Calculated properties

adsorbed SiH₃ on Rh(111) with preadsorbed F at 11.9 atoms/nm², supercell area of 1.01 nm²
functional: RPBE//rev-vdW-DF2
remark: the same calculation in rev-vdW-DF2 missed its lab check on clean surfaces; an adsorbed state may be short-lived
formation energy (against SiH4(g) and H2(g)): 0.46 eV